DFT results

Within r²SCAN, the (11-20) surface of B5P2AsSb2 in R3m (6.9 Å film) is found to have a mean nearest-neighbour distance of 2.009 Å, a geometric slab thickness excluding atomic radii of 6.132 Å and a minimum atomic pair distance r_min of 1.900 Å.

O-site As (As_O) (site 2 of 3) in Ruddlesden–Popper Sr₃Ti₂O₇ (1/14 substitution) was studied in MACE-MPA-0 (machine-learned potential), where its substitution energy equals 5.61 eV.